We ran HSE06+BSE on Li₃ClI₂ (Imm2) and found that its refractive index n at 589 nm with electron-hole interaction is 1.984.
We ran HSE06+BSE on Ca3STe2 (P-3m1) and found that its refractive index n at 589 nm with electron-hole interaction is 2.756.
When SrHOI (P6₃mc) (-3% (0001) biaxial strain) is calculated with HSE06+BSE, the refractive index n at 589 nm with electron-hole interaction is 2.035.
When Y₂HfO₅ (Cmcm) (lattice fixed to that of La₂HfO₅) is calculated with HSE06+BSE, the refractive index n at 589 nm with electron-hole interaction is 1.970.